Simulation summary

Crystal, Space group, Case, Functional, ΔEf [eV]
Ca₃Pr₄C₂Br₁₀, "P1̄, triclinic", "neutral praseodymium vacancy, μ_Pr at the Pr-rich limit", r2SCAN+rVV10, 2.6
NbSbO₅, "Cc, monoclinic", "neutral oxygen vacancy, μ_O at the O-rich limit", r²SCAN, 1.2
WAs₂O₇, "P2₁, monoclinic", "neutral oxygen vacancy, μ_O at the O-rich limit", r2SCAN+U, 2.1
Hg₂CdS₃, "Cc, monoclinic", "neutral cadmium vacancy, μ_Cd at the Cd-rich limit", r2SCAN+rVV10, 3.3
La₃IrIn₅, "P6̄2m, hexagonal", "neutral indium vacancy, μ_In at the In-rich limit", r²SCAN, 1.6
SnGeI4, P2/m, "neutral Sn vacancy, Sn-rich", r²SCAN, 1.5
ZnIn₂GeN₄, "I4̄2m, tetragonal", "neutral germanium vacancy, μ_Ge at the Ge-rich limit", r²SCAN, 5.4
InSiAsO₆, "P312, trigonal", "neutral oxygen vacancy, μ_O at the O-rich limit", r²SCAN, 4.5
NaLi2TaO4, C2/c, "neutral Ta vacancy, Ta-rich", r²SCAN, 14.8
Rb₁₂BaY₁₃SbS₂₅, "R3, rhombohedral", "neutral sulfur vacancy, μ_S at the S-rich limit", r²SCAN, 5.2
Sc4Pt12Be, Im-3m, "neutral Sc vacancy, Sc-rich", r²SCAN, 5.6
Mg₂PtSi, "P6₃/mmc, hexagonal", "neutral magnesium vacancy, μ_Mg at the Mg-rich limit", r²SCAN, -0.6
Nd7ThRu8O24, Pm, "neutral O vacancy, O-rich", r²SCAN, 4.2
Sc₈RhTi₃₁N₄₀, "P4/m, tetragonal", "neutral nitrogen vacancy, μ_N at the N-rich limit", r²SCAN, 0.5
Pb₇SnTe₈, "P1̄, triclinic", "neutral lead vacancy, μ_Pb at the Pb-rich limit", r2SCAN+rVV10, 1.5
CdSc4Hf(AsO4)6, Cm, "neutral O vacancy, O-rich", r²SCAN, 1.8
Ba₂Mg₂As₂Se, "R3̄m, rhombohedral", "neutral selenium vacancy, μ_Se at the Se-rich limit", r²SCAN, 4.9
Ba₂ScS₃, "C2/m, monoclinic", "neutral sulfur vacancy, μ_S at the S-rich limit", r2SCAN+rVV10, 4.9
Ba₂AgAsSe, "P6₃/mmc, hexagonal", "neutral selenium vacancy, μ_Se at the Se-rich limit", r2SCAN+rVV10, 5.0
V₂SiO₄, "Pnma, orthorhombic", "neutral vanadium vacancy, μ_V at the V-rich limit", r2SCAN+U, 1.2
Ni₅PtZn₂, "I4/mmm, tetragonal", "neutral zinc vacancy, μ_Zn at the Zn-rich limit", r²SCAN, 2.3
Ba₆Al₂Se₉, "I4/m, tetragonal", "neutral selenium vacancy, μ_Se at the Se-rich limit", r2SCAN+rVV10, 4.0
Ba₆Ca₂As₂Te₅, "R3̄m, rhombohedral", "neutral tellurium vacancy, μ_Te at the Te-rich limit", r2SCAN+rVV10, 4.4
ScPdSn, "F4̄3m, cubic", "neutral tin vacancy, μ_Sn at the Sn-rich limit", LDA, 3.1